compound & space group & case & method & result \\
\hline
CuAl$_{2}$O$_{4}$ spinel & - & - & AM05 & magnetic moment 0.14 μB/atom \\
Cu2ZnSnS4 & I-4 & Ru substituting for Sn, 1 in 4 & hybrid DFT (HSE06) & calculated maximum gap around the Fermi energy 1.267 eV; calculated energy gap between occupied and unoccupied states 1.267 eV \\
Ca$_{2}$ZnO$_{3}$ & Immm, No. 71 & - & hybrid DFT (HSE06) & calculated E$_{gap}$ 4.43 eV \\
Ta2Pt4Ni3 & - & (001) film, about 8 Å thick (on the ordered crystal's own axes), with Ru for the outermost Ni & DFT (r2SCAN) & electron work function 4.45 eV \\